Calculated properties

We ran DFT-r2SCAN on a Zn atom (bonded to 5 O; 3.77 Å from the defect) at an O vacancy holding one H (charge -1; as H on metal; the missing O was bonded to 3 In; nearest metals In at 1.6 Å, In at 2.1 Å, In at 2.2 Å, Ga at 2.9 Å and Ga at 3.5 Å) in amorphous InGaZnO4 cooled from the melt at 3 K/ps (remark: such values missed their lab check; a learned potential made the glass; metals trap two of the electrons, and in HSE06 such forms are almost never as stable as charge +1) and found that its C_Q(⁶⁷Zn) is 21.2 MHz and its η_Q is 0.67.